According to r2SCAN-D4//ωB97X-D3(BJ), dissociative electron attachment to gas-phase ReF6 yielding F⁻ and ReF5 (remark: not checked against measurements) has a thermochemical threshold energy at 0 K of 1.17 eV. At the ωB97M-V/SMD//B3LYP-D4 level, the breaking of the Ge-H bond by aqueous OH⁻ in germanium modeled as the cluster GeH(GeH3)2-H (no further explicit waters, etchant at 1 mol/L, direct path with no adduct) (remark: this method missed its lab check; with so few waters the separated reactants lie too high, so the etchant seems too reactive) shows an electronic energy of the reactant complex relative to the separated reactants of -7.6 kJ/mol, an electronic energy of the intermediate relative to the separated reactants (with the bond broken and a new group on the center) of 48.0 kJ/mol, an electronic energy of the second transition state relative to the separated reactants (H transfer) of 56.9 kJ/mol and an electronic energy of the product complex relative to the separated reactants of 2.2 kJ/mol. At the CCSD(T)//ωB97X-D3(BJ) level, the gas-phase dissociative ionization e⁻ + BMeCl → BCl⁺ + CH3 + 2 e⁻ (remark: not checked against measurements) shows a thermochemical threshold energy at 0 K of 12.60 eV. At the DD-r2SCAN level, an O monovacancy complexed with an O monovacancy in monoclinic Ga2O3 (O sites: CN = 3 to Ga, d_avg = 1.91 Å, and CN = 3 to Ga, d_avg = 1.87 Å, M = 1 μB (q = +1), 0 μB (q = 0), metastable at q = 0) (remark: one charge is never the lowest (negative U); such values missed their lab check) shows a vertical emission energy if radiative (electron capture at charge +1) of 0.22 eV and a vertical photoionization energy (electron release from charge 0) of 3.09 eV.